{"compound": "CuAu-ordered AlGaAs2", "space_group": "P-4m2", "method": "DFT-PBEsol", "mixing energy relative to AlAs and GaAs in the F-43m structure [meV atom⁻¹]": 3.393}